(1 1 0) Al5 Ni2 Pt2 Ru1 surface (P4mm, no. 99), t_film = 4.2 Å / r²SCAN / DOS near EF (about ±0.2 eV) 0.523 states/eV per atom
Ir7Rh3 (C2/m), (010) surface, 3.8 Å film / HSE06 / DOS near EF (about ±0.2 eV) 1.339 states/eV per atom
(1 0 0) ordered In0.75Al0.25Sb surface (C2/m, no. 12), t_film = 7.0 Å / r²SCAN (remark: doubtful) / DOS near EF (about ±0.2 eV) 0.289 states/eV per atom
Sr2PdAuIn4 (Amm2), (010) surface, 6.8 Å film / rev-vdW-DF2 / DOS near EF (about ±0.2 eV) 0.656 states/eV per atom
Rh1 Sb1 Y1 (F-43m, no. 216) / HSE06 / DOS near EF (about ±0.2 eV) 0.748 states/eV per atom / average band velocity magnitude at EF 4.762 10⁵ m/s
Y1 Zr3 (P63/mmc, no. 194) / PBEsol / DOS near EF (about ±0.2 eV) 0.924 states/eV per atom
(11-20) Pt2 Sc1 Zn1 surface (P63/mmc, no. 194), t_film = 10.6 Å / PBEsol / DOS near EF (about ±0.2 eV) 0.476 states/eV per atom
ScIrGa2 (P21/m), (001) surface, 14.4 Å film / r2SCAN+SOC / DOS near EF (about ±0.2 eV) 0.511 states/eV per atom